ZrNbMo2 (space group #123) by r²SCAN (remark: metallic, and in good metals electrons carry most of the heat) -> bulk/shear modulus ratio 4.81, longitudinal sound velocity v_L 5.10 km s⁻¹, shear sound velocity 2.06 km s⁻¹, mean sound velocity v_m 2.33 km s⁻¹, Debye temperature (Θ_D) 267 K, κ_min 0.76 W m-1 K-1
VCoPt6 (space group #123) by r²SCAN -> electron occupation of the 3d subshell per vanadium atom 3.7, mean energy of the filled vanadium 3d states measured from the Fermi level -2.49 eV, electron occupation of the 3d subshell per cobalt atom 7.6, mean energy of the filled cobalt 3d states measured from the Fermi level -2.69 eV, electron occupation of the 5d subshell per platinum atom 8.9, mean energy of the filled platinum 5d states measured from the Fermi level -3.80 eV
C10H14LiN5O3 (space group #2) by r2SCAN+rVV10 -> modulus of rigidity 3.0 GPa, Young's modulus 7.9 GPa, lateral contraction ratio ν 0.31, density ρ 1.33 g/cc, hydrostatic bulk modulus 5.5 GPa, universal elastic anisotropy (A_U) 6.3
HfTiSi2O8 (space group I-4m2) by r²SCAN -> m_e* (DOS) 11 m₀, effective density of states at the conduction band edge at room temperature 8.9e+20 cm⁻³, spacing of the two lowest CBs 0.48 eV, hole effective mass m_h* 2.3 m₀, valence-band density-of-states effective mass 2.9 m₀, effective DOS N_v (T = 300 K) 1.2e+20 cm⁻³
Sr4Th3ZrN8 (space group #166) by r²SCAN -> average Bader volume per Sr atom 17.6 Å3, average Bader volume per Th atom 19.0 Å3, average Bader volume per Zr atom 12.4 Å3, average Bader volume per N atom 17.2 Å3
Zn2CrTa2O8 (space group #2) by r2SCAN+U shifted to the HSE06 gap -> static refractive index n(0) 2.12, electronic contribution to the dielectric constant 4.49, real part of the complex refractive index at 589 nm 2.21, Δn (long-wavelength limit) 0.085, birefringence at a wavelength of 589 nm 0.149, threshold energy for direct absorption of 1 per micrometer 2.62 eV
Rb2PtBr2F4 (space group I4/mmm) by r²SCAN -> calculated direct band gap 1.74 eV, calculated E_g (with SOC) 1.52 eV
NaCe3S6 (space group #36) by r²SCAN -> m_e* (DOS) 22 m₀, effective density of states at the conduction band edge at room temperature 2.7e+21 cm⁻³, separation between the lowest conduction band and the next one of the same spin 0.16 eV, valence-band density-of-states effective mass 25 m₀, effective DOS N_v (T = 300 K) 3.1e+21 cm⁻³, VB1–VB2 splitting in the spin channel of the VBM 0.70 eV
Ca3Zn8Ga3 (space group #71) by r²SCAN -> R(450 nm) 70 %, R(550 nm) 70 %, R(633 nm) 69 %, R(650 nm) 69 %
RaVS3 (space group #36) by r²SCAN -> effective DOS N_v (T = 300 K) 2.3e+20 cm⁻³, VB1–VB2 splitting in the spin channel of the VBM 0.00 eV, splitting between the highest spin-up and highest spin-down valence states 0.66 eV
MgMnB4 (space group #191) by r²SCAN -> absorptive part of the interband relative permittivity at 0.5 eV 30, absorptive part of the interband relative permittivity at 0.75 eV 21, absorptive part of the interband relative permittivity at 1 eV 13, absorptive part of the interband relative permittivity at 1.25 eV 15, absorptive part of the interband relative permittivity at 1.5 eV 14, absorptive part of the interband relative permittivity at 2 eV 9.0
RhIr2 (space group #71) by r²SCAN -> enthalpy of formation -0.03 eV/atom
Bi4Cu4S9 (space group #62) by r²SCAN -> energy separation ΔE to the next valence band 0.00 eV
K2Ga4O7 (space group #162) by r2SCAN with spin–orbit coupling -> r2SCAN band gap with spin-orbit coupling 3.83 eV
Na2LaYTe4 (space group P2/m) by HSE06 -> calculated direct band gap 1.92 eV, calculated E_g (with SOC) 1.62 eV, calculated minimum vertical band gap in the presence of SOC 1.63 eV
SrIn2Te2Se2 (space group #66) by r2SCAN+rVV10 -> bulk/shear modulus ratio 2.86, longitudinal sound velocity v_L 2.77 km s⁻¹, shear sound velocity 1.35 km s⁻¹, mean sound velocity v_m 1.52 km s⁻¹, Debye temperature (Θ_D) 141 K, κ_min 0.30 W m-1 K-1
La3Mg3IrPd2 (space group P-62m) by r²SCAN -> plasma frequency ω_p 2.96 eV, √⟨v_F²⟩ 3.43 ×10⁵ m/s, ρλ 20.7 ×10⁻¹⁶ Ω m², lowest plasma frequency ω_p 2.67 eV, highest plasma frequency ω_p in any direction 3.46 eV, figure of merit ρλ along the optimal transport axis 14.8 ×10⁻¹⁶ Ω m²
LaMgPH2 (space group #99) by r²SCAN -> EFG tensor eigenvalue V_zz for La 22.5 ×10²¹ V/m², EFG asymmetry parameter η at the La site 0.00, absolute value of the nuclear quadrupole coupling constant of lanthanum 112 MHz, max. NQR freq. (La) 24.0 MHz, EFG tensor eigenvalue V_zz for Mg -1.22 ×10²¹ V/m², EFG asymmetry parameter η at the Mg site 0.00
ZnTe (zinc telluride) (space group #164) by r2SCAN+rVV10 -> energy separation ΔE to the next valence band 0.00 eV
Sr6Zn5Al (space group Cmmm) by r²SCAN -> C11 57.4 GPa, C12 8.5 GPa, C13 18.8 GPa, C22 57.0 GPa, C23 18.9 GPa, C33 48.4 GPa
YInSe3 (space group #156) by r2SCAN+rVV10 -> average volume per atom 28.7 Å^3/atom
C13H14N2O4S2 (space group #4) by HSE06 -> calculated direct band gap 5.10 eV, calculated E_g (with SOC) 4.91 eV
NiPd3Ge2 (space group Ibam) by r²SCAN -> absolute value of the nuclear quadrupole coupling constant of germanium 26.5 MHz, max. NQR freq. (Ge) 4.41 MHz
KLiInBr3 (space group #11) by r2SCAN+rVV10 -> m_e* (DOS) 4.5 m₀, effective density of states at the conduction band edge at room temperature 2.4e+20 cm⁻³, spacing of the two lowest CBs 0.00 eV, hole effective mass m_h* 9.3 m₀, valence-band density-of-states effective mass 11 m₀, effective DOS N_v (T = 300 K) 8.7e+20 cm⁻³